Computed values

tetragonal PbZnTe2 (P-4m2) by DFT (PBE) -> volume 38 Å³ per atom